First-principles data

GeTe2 (No. 139)
functional: rVV10
theoretical energy gap: 0.0 eV
experimental value: GeTe2 (phase not stated): optical gap = 0.7 eV (film, crystallised by annealing at 200 C, 100 nm thick, Tauc plot)

Si2Sb2TeSe5 (No. 1)
functional: r²SCAN+D3(BJ)
theoretical density: 4.976 g/cm³
⟨dNN⟩: 2.430 angstrom
lattice constant a: 6.760 angstrom
lattice parameter b: 6.788 angstrom
lattice parameter c: 7.905 angstrom
average nearest-neighbor distance for tellurium atoms: 2.517 angstrom

HfNb3PtIn (No. 1)
functional: HSE12s
theoretical energy gap: 0.0 eV

Sc2RuNi (P4/mmm), at 20 GPa
functional: SevenNet-0 (machine-learned potential)
lowest zone-centre optic mode frequency (negative when imaginary): 76.07 cm⁻¹

MgHgPb2As3P (No. 1)
functional: PET-OMAD-S+D3(BJ) (machine-learned potential)
Voigt–Reuss–Hill shear modulus: 17.52 GPa
VRH-averaged elastic modulus E: 46.97 GPa
Hill-averaged Poisson ratio: 0.341
longitudinal wave velocity of the polycrystalline aggregate: 3.268 km/s
shear sound speed (polycrystalline): 1.607 km/s
ΘD (elastic): 178.2 K

YSc4GaN6 (No. 47)
functional: LAK
hole effective mass (harmonic mean over directions): 0.390 m0

TaIr5 (No. 10)
functional: PET-OMat-S (machine-learned potential)
volume: 15 A^3/atom

CuRh3 (No. 139)
functional: HSE06 hybrid DFT
theoretical energy gap: 0.0 eV